[DFT-PBEsol] LiAl2 (space group I4/mmm): density = 2.05 g/cm³, states at Fermi level = 0.32 per eV per atom
[rev-vdW-DF2] LiZnN (space group P42/mmc): density = 4.81 g/cm³, states at Fermi level = 0.001 per eV per atom; vs experiment: LiZnN (antifluorite type, F-43m): density 4.61 g/cm³
[DFT (r2SCAN)] LaCd2 (space group Imma): density = 7.34 g/cm³, energy above competing phases = -38 meV/atom, cohesive energy = 2.44 eV/atom, states at Fermi level = 0.94 per eV per atom
[r2SCAN+rVV10] Cd3SnTe (space group R3m): density = 6.37 g/cm³, cohesive energy = 2.07 eV/atom, states at Fermi level = 0.141 per eV per atom
[DFT (r2SCAN)] dinickel phosphide (space group Fm-3m): density = 7.00 g/cm³, energy above competing phases = -33 meV/atom, cohesive energy = 4.75 eV/atom, states at Fermi level = 0.76 per eV per atom; vs experiment: Ni2P (P-62m): density 7.2 g/cm³ (pycnometry)
[DFT (r2SCAN)] LaB2O4Cl (space group P-1): density = 3.98 g/cm³, energy above competing phases = -7 meV/atom, cohesive energy = 6.58 eV/atom
[optB86b-vdW] germanium telluride (space group I4mm): density = 6.16 g/cm³, energy above competing phases = 8 meV/atom; vs experiment: GeTe (R3m): density 6.14 g/cm³
[DFT (r2SCAN)] barium gallate (space group I-4): density = 4.89 g/cm³, cohesive energy = 5.12 eV/atom
[r2SCAN+rVV10] SnNb2Se4 (space group R-3m): density = 6.42 g/cm³, cohesive energy = 4.84 eV/atom, states at Fermi level = 0.626 per eV per atom
[DFT (r2SCAN)] ScInS2 (space group P63/mmc): density = 4.13 g/cm³, energy above competing phases = 42 meV/atom, cohesive energy = 4.59 eV/atom
[DFT-PBEsol] Rh3PbBiS2 (space group R-3m): density = 10.10 g/cm³, states at Fermi level = 0.76 per eV per atom
[DFT (r2SCAN)] VNiPt (space group Imm2): density = 13.15 g/cm³, cohesive energy = 5.45 eV/atom, states at Fermi level = 0.772 per eV per atom
[DFT (r2SCAN)] theta-alumina (space group C2/m): density = 3.62 g/cm³, energy above competing phases = 20 meV/atom, cohesive energy = 6.43 eV/atom; vs experiment: density 3.69 g/cm³ (θ); Al2O3 (phase not stated): cohesive energy 6.386 eV per atom (heats of formation)
[DFT (r2SCAN)] Lu2ZrO5 (space group I-4m2): density = 8.24 g/cm³, energy above competing phases = 150 meV/atom, cohesive energy = 7.25 eV/atom
[DFT (r2SCAN)] ruthenium trioxide (space group R-3c): density = 5.65 g/cm³, energy above competing phases = 134 meV/atom, cohesive energy = 4.48 eV/atom, states at Fermi level = 0.44 per eV per atom
[r2SCAN+rVV10] Li4Ag2PbSi (space group R-3m): density = 6.06 g/cm³, energy above competing phases = 27 meV/atom, cohesive energy = 2.84 eV/atom, states at Fermi level = 0.15 per eV per atom